Simulation summary

Calculations on (cyclopentadienyl)tris(dimethylamido)hafnium adsorbed on a full inhibitor layer of butylamine (bound by BuNH2 → C4H11N*; 1.7 per nm²) on NH2/NH-terminated amorphous Si3N4 (4.3 NH2/nm², 4.3 NH/nm²) (in-plane cell area 1.16 nm²) with transition-state theory on optB88-vdW//r²SCAN+rVV10 (remark: not checked against measurements; one patch of a glass that a learned potential made; the slab has a lower form; with estimated vibrations) yield an Arrhenius activation energy of molecular desorption at 250 °C of 1.23 eV, a decadic logarithm of the molecular desorption rate constant in s⁻¹ at 150 °C of 4.4, a decadic logarithm of the molecular desorption rate constant in s⁻¹ at 250 °C of 7.2 and a decadic logarithm of the molecular desorption rate constant in s⁻¹ at 350 °C of 9.1. With transition-state theory on optB88-vdW//r²SCAN+rVV10, we obtain for HfCl4 adsorbed on a full inhibitor layer of benzotriazole (bound by benzotriazole → C6H5N3*; 2.0 per nm²), less one molecule per cell, on bare W(110) (1.48 nm² cell) (remark: not checked against measurements; with estimated vibrations) an Arrhenius activation energy of molecular desorption at 250 °C of 2.84 eV, a decadic logarithm of the molecular desorption rate constant in s⁻¹ at 150 °C of -15.5, a decadic logarithm of the molecular desorption rate constant in s⁻¹ at 250 °C of -9.1 and a decadic logarithm of the molecular desorption rate constant in s⁻¹ at 350 °C of -4.7.